Computed values

DFT-r2SCAN predicts that CaSc8Pt10 (#87) has an average volume per atom of 18.9 Å³/atom.
DFT-r2SCAN gives Tl2In3Re5O20 (#12) a net spin moment of 0.00 Bohr magnetons per atom.
DFT-r2SCAN predicts that Li3CuCl4 (Pmn21) has a rigidity modulus of 9 GPa and an elastic modulus (E) of 26 GPa.
DFT-r2SCAN gives Ba8SnO6 (#139) a formation enthalpy of -2.33 eV/atom.